Calculated properties

We ran PBEsol on Ge₂BiSb₃Te₂Se₆ [Cm] and found that its Te–neighbour distance averaged over the 2 closest atoms is 2.923 angstrom and its Se–neighbour distance averaged over the 2 closest atoms is 2.721 angstrom.